Computed values

Within r2SCAN+rVV10, iron substituting for manganese (site 1 of 2) in orthorhombic Cs2Mn3Se4 (space group Ibam) (1 of 12 replaced) (remark: not the ground state; doubtful: it includes the strain energy of another functional's geometry) is found to have a substitution energy E_sub of 1.4 eV.

Within GGA-PBEsol, oxygen substituting for nitrogen (site 3 of 4) in orthorhombic V2W3CN4 (space group Amm2) (1 of 20 replaced) (remark: doubtful: the average over energy may be far from the value at the Fermi level itself, and can even change the other way) is found to have a density of states N(E) averaged over approximately E_F ± 0.4 eV of 0.396 states/eV per atom.

Within HSE06 hybrid DFT, the (010) facet of monoclinic TiWO5 (space group Cm) (film 9.4 angstroms in thickness) is found to have a surface energy σ of 0.8 J/m2.

Within MACE-MPA-0 (machine-learned potential), ruthenium substituting for iron in hexagonal NbFeB4 (space group P6/mmm) (1 of 4 replaced) (remark: doubtful: it relaxed to a cell whose proportions differ from the given one's by over 8%) is found to have a substitution energy E_sub of 0.4 eV.

The (10-10) facet of hexagonal Hf2AlB6 (space group P6/mmm) (film 4.6 angstroms in thickness) was studied in GGA-PBEsol, where its workfunction equals 4.3 eV.

Within GGA-PBEsol, tetragonal Ni2AuZn (space group P4/mmm) is found to have a magnetic moment of 0.1 μB/atom.

Sn substituting for Si in Y2Fe2CSi2 (space group C2/m) (1 in 8) was studied in GGA-PBEsol, where its density of states N(E) averaged over approximately E_F ± 0.4 eV equals 0.500 states/eV per atom.

ReCl2Br2 (space group Immm) was studied in rVV10, where its maximum atom-resolved spin moment equals 0.851 μ_B.

Within GGA-PBEsol, monoclinic In2Al2BAs2P3 (space group Cm) is found to have an average volume per atom of 21 Å³/atom.

tetragonal ordered In0.4Al0.6P (space group I-4m2) was studied in GGA-PBEsol, where its calculated width of the largest electronic gap close to E_F equals 1.268 eV and its calculated occupied-unoccupied gap equals 1.268 eV.

Within r2SCAN+D3(BJ), monoclinic HfVSe3Te (space group Pm) is found to have a D_calc of 6.809 g/cm³, an average nearest-neighbor distance of 2.592 Å, an a of 6.301 Å, a cell length b of 3.628 Å, a cell parameter along the c axis of 12.67 Å and a conventional unit cell angle β of 90.08 °.

The (110) facet of cubic LiZrRhPb (space group F-43m) (film 6.9 angstroms in thickness) was studied in PBEsol+DMFT, where its long-time d-shell moment in the paramagnet (maximum over sites) equals 0.041 μ_B, its largest equal-time local magnetic moment of any d shell equals 1.208 μ_B and its quasiparticle mass renormalization equals 1.018.